Computed values

Formula & Method & Energy from the start [eV] \\
\hline
Si: silicon with 1 As and 2 C added, and 2 Si removed, structure 578a2c & PBEsol & -0.04 \\